Simulation summary

bare TiN(100) versus amorphous Al2O3 with 7.2 OH per nm², initial uptake of WF6 after the inhibitor acetic acid (100 Pa; a full layer wherever it stays), precursor at 10 Pa
functional: transition-state theory on rev-vdW-DF2//r2SCAN+rVV10 (no better than guessing on published processes)
remark: this method missed its lab check on sticking probabilities; first steps on ideal surfaces, not a film's selectivity; one patch of a glass that a learned potential made; the limits are for a further step that takes 1 s or no time; the slab has a lower form; this approach missed its lab check on selectivity; uptake on TiN(100) is rough
lower limit of log10 of the uptake rate on TiN(100) over that on Al₂O₃ at 250 °C: 3.8
log10(r_TiN(100)/r_Al₂O₃) upper bound (250 °C): 15.7